8H-ZnS (P63mc) was studied in GGA-PBEsol, where its lattice parameter a equals 3.782 Å and its cell length c equals 24.73 Å. When it is measured, a = 3.82, c = 24.96 Å (8H).

Within PET-MAD-S 1.6+D3(BJ) (machine-learned potential), a nanosheet of MoSSe (P3̄m1, trigonal) (4L) is found to have a cleavage energy of 0.48 J m⁻².